DFT results

We ran r2SCAN meta-GGA on BP (F-43m) with a substitutional germanium concentration of 1.3×10²¹ cm⁻³ (3.12% of the boron sublattice) (periodic array of neutral dopants, at the undoped r2SCAN lattice, no spin-orbit coupling) (remark: not checked against measurements) and found that its height of the Fermi level above the conduction band bottom in the undoped crystal with the same free-electron density and a uniform neutralising background is 0.305 eV.
We ran r2SCAN meta-GGA on O at the Σ5 CSL twist boundary on the (001) plane of fcc Al (1.25 solute atoms per nm²) (remark: this method missed its lab check) and found that its E_seg at the most stable site (reference: most stable site in bulk Al, negative = bound) is -0.19 eV.